According to r2SCAN+rVV10, Pb3SrI8 in R-3m has a Pb 6s orbital occupancy per atom of 2.0, a Pb 6s-band center vs. VBM (occupied states) of -6.81 eV, a Pb 6p orbital occupancy per atom of 1.6, an I 5p orbital occupancy per atom of 5.4 and an I 5p-band center vs. VBM (occupied states) of -1.42 eV.

At the r2SCAN+U+rVV10 level, FeCdK2Cl6 in P-1 shows an E(VB) − E(VB−1) in the spin channel of the valence-band maximum of 0.57 eV.

According to r2SCAN+rVV10, CaLa2YAs4 in P2/m has a Drude plasma energy ħΩ_p of 2.59 eV, a root-mean-square Fermi velocity of 3.37 ×10⁵ m/s, a product of electrical resistivity ρ and carrier mean free path λ of 26.9 ×10⁻¹⁶ Ω m², a ħω_p,min of 2.46 eV, a largest principal plasma frequency of 2.74 eV and a ρ × λ (best axis) of 23.9 ×10⁻¹⁶ Ω m².

At the r2SCAN shifted to the HSE06 gap level, HfCa2O4 in Pbam shows a n_∞ of 1.90, an ε_inf of 3.59, a 589 nm refractive index of 1.92, a Δn (long-wavelength limit) of 0.040, a 589 nm birefringence of 0.043 and a ν_d of 47.

At the r2SCAN level, OsV in Pm-3m shows an unsigned on-site spin magnetic moment (V, w/ SOC) of 0.82 Bohr magnetons, an unsigned on-site spin magnetic moment (Os, w/ SOC) of 0.15 Bohr magnetons and a total spin moment (SOC included) of 0.74 μB per formula unit.

At the r2SCAN shifted to the HSE06 gap level, Ti6Sr2O11N2 in Cm shows an index of refraction at 589 nm along a principal axis tilted 13° from a of 2.30, a RI at 589 nm (22° from the c axis) of 2.43 and a refractive index along the b axis at 589 nm of 2.55.

According to r2SCAN+rVV10, HgLiSBr in Pmma has a magnitude of e²qQ/h at the S site of 24.3 MHz and a highest ν_NQR(S) of 12.5 MHz.

At the r2SCAN shifted to the HSE06 gap level, K3RbF4 in Cmmm shows a n_∞ of 1.40, an ε_inf of 1.97, a 589 nm refractive index of 1.41, a Δn (long-wavelength limit) of 0.000, a 589 nm birefringence of 0.000 and a ν_d of 98.